DFT results

B1 In2 P3 in I-4m2 ((001) in-plane biaxial strain of -2.4%) was studied in DFT-PBEsol, where its lattice parameter a equals 3.656 Å, its lattice parameter c equals 17.48 Å, its mass density equals 4.737 g/cm3, its mean NN distance equals 2.280 Å, its shortest B–neighbor distance in the first coordination shell equals 2.098 Å and its longest center-to-vertex distance in the B coordination polyhedron equals 2.098 Å.

Within hybrid DFT (HSE06), Al1 Mo3 Nb3 Pt1 in Pmm2 (remark: doubtful: it includes the strain energy of another functional's geometry) is found to have a formation energy of -0.3 eV/atom.